First-principles data

## InAl4AsPSb3 (Cm)
MS2 results
remark: doubtful: it includes the strain energy of another functional's geometry
ΔE_mix vs. Cm InAl4As2Sb3 and Cm InAl4P2Sb3: 0.423 meV atom⁻¹